Calculated properties

Compound, Symmetry, Theory, Remark, Maximum local magnetic moment [μ_B], Spontaneous magnetization [T], Magnitude of the spin polarization at the Fermi level [%], Energy by which FM order is favored over the best competing order [meV per magnetic atom]
Al₂Co₅W₆, "C2/m, no. 12", r2SCAN meta-GGA, the magnetic order is undecided, 1.34, 0.10, 6, -9.1